First-principles data

According to transition-state theory on rev-vdW-DF2//r2SCAN+rVV10 (no better than guessing on published processes), the initial uptake of tetrakis(dimethylamido)hafnium after the inhibitor (dimethylamino)trimethylsilane (100 Pa; a layer with a one-molecule gap in each cell wherever it stays) on bare W(110) vs. a-HfO2 (6.7 OH/nm²) (under 10 Pa of precursor) (remark: this method missed its lab check on sticking probabilities; first steps on ideal surfaces, not a film's selectivity; one patch of a glass that a learned potential made; this approach missed its lab check on selectivity; uptake on HfO2 is rough; uptake on W(110) may be too high) has a lg of the substrate-to-substrate uptake rate ratio, W(110) divided by HfO2, T = 150 °C of 3.1 and a lg of the substrate-to-substrate uptake rate ratio, W(110) divided by HfO2, T = 250 °C of 4.3.